Calculated properties

Formula  Symmetry  Case  Theory  Remark  Result
UWC2  Pnma  (001) surface, 16.5 Å film  LDA+SOC  -  electronic density of states near the Fermi level (within about 0.2 eV) 1.235 states/eV per atom
Rh3Co4 intermetallic  R3m  (11-20)-oriented surface, 6.5 Å thick film  r²SCAN  -  electronic density of states near the Fermi level (within about 0.2 eV) 1.039 states/eV per atom; spin polarisation of the electronic states near the Fermi level -42.98 %; maximum site-projected spin moment 2.236 μB
yttrium palladium aluminum silicide Y3PdAl3Si2  -  thin film exposing the (10-10) face, around 12 Å in thickness, indices relative to the ordered structure's axes, outermost Y exchanged for La  GGA-PBEsol  -  electronic density of states near the Fermi level (within about 0.2 eV) 0.322 states/eV per atom
L12 PuPd3  Pm-3m  (111)-oriented surface, 9.3 Å thick film  GGA-PBEsol  -  electronic density of states near the Fermi level (within about 0.2 eV) 6.086 states/eV per atom
CaNi2Cu4 intermetallic  I4/mmm  (101)-oriented surface, 7.6 Å thick film  HSE06  -  electronic density of states near the Fermi level (within about 0.2 eV) 0.345 states/eV per atom
WMo10  C2/m  (100) surface, 4.8 Å film  r2SCAN+SOC  -  electronic density of states near the Fermi level (within about 0.2 eV) 0.964 states/eV per atom
Ti2MoAu intermetallic  P4/mmm  -  GGA-PBEsol  -  electronic density of states near the Fermi level (within about 0.2 eV) 0.810 states/eV per atom; average Fermi velocity 3.524 10⁵ m/s; VRH shear modulus G 48.01 GPa; Hill-averaged Young's modulus 131.9 GPa; C11 266.7 GPa; C12 140.4 GPa
Au6Zn8Ga intermetallic  R-3  (10-11)-oriented surface, 11.9 Å thick film  LDA  doubtful: the cells may differ in a second way, such as a distortion that only some of them made, so their differences needn't come from the stated change  electronic density of states near the Fermi level (within about 0.2 eV) 0.284 states/eV per atom